Computed values

Lu2CaO4 in Fd-3m by DFT (r2SCAN) → maximum directional lattice thermal conductivity at 600 K from the Boltzmann transport equation with r2SCAN 6.81 W/m·K
InSiTe3 in P-31m by Meep, on r2SCAN+rVV10 with the gap of HSE06 → WGP extinction ratio at 193 nm 20.7 dB, wire-grid transmission for the passed polarisation at 193 nm 34 %
Sc5CCl8 in C2/m by DFT (r2SCAN) → electrical resistivity due to phonon scattering at room temperature in the direction of highest conductivity (r²SCAN plus any spin-orbit coupling correction) 34.27 μΩ-cm
NbTiLaO6 in P3 by DFT (r2SCAN) → V/N 14 Å3/atom
Cs3Au7 in Cmmm by the Boltzmann equation for a metal (r2SCAN, scaled by Ziman's formula, with PBEsol's spin-orbit correction) → r2SCAN Ziman electron-phonon resistivity at 77 K, SOC-corrected where applicable 18.65 μΩ-cm
Zn2TeS in I-42d by HSEsol → V/N 23 Å3/atom
melilite-type ZnBa2Ge2OS6 by r2SCAN+rVV10 → formation energy -1.5 eV atom⁻¹
tetragonal chalcocite (cuprous sulfide) by derived from AMSET without the carriers' screening of phonons (r2SCAN's bands fitted to HSE06's, with spin-orbit coupling), and from the phonons' Boltzmann equation (r2SCAN) → dimensionless figure of merit at 600 K, optimised over electron concentration, with the phonon thermal conductivity scaled from 300 K 0.741
γ-nitrogen by rev-vdW-DF2 → crystallographic density D_x 1.06 g cm⁻³, energy above the convex hull of competing phases -47 meV atom⁻¹ [lab value: N (solid): density = 1.03 g/cm³ (frozen solid)]
MgZn2S3 in Cmc21 by DFT (r2SCAN) → hydrostatic piezoelectric charge coefficient 0.3 pC/N, minimum principal converse piezoelectric coefficient d with the field along the polar axis -2.42 pC/N, maximum shear piezoelectric coefficient 6.7 pC/N, maximum thickness-shear electromechanical coupling coefficient k² 2.2 %
ordered HgSe0.25S0.75(110) surface in Pmn2_1 by r2SCAN+rVV10 (remark: perhaps lowered by a distortion) → E_surf 0.3 J m-2
Co2KAs2 in I4/mmm by G₀W₀@r2SCAN → G0W0 quasiparticle lifetime of electrons 2 eV above the Fermi level 2.6 fs, single-shot GW inelastic MFP of excited electrons at 2 eV 1.3 nm, single-shot GW inelastic MFP of excited electrons at 5 eV 1.18 nm, τ_h at 2 eV (G₀W₀) 4.2 fs, G0W0 hole inelastic mean free path at 2 eV 0.9 nm